{"compound": "CsNaCdO2", "space_group": "C2/c", "method": "PBEsol", "mean interatomic distance between cesium and its 10 nearest neighbouring atoms [Å]": 3.262}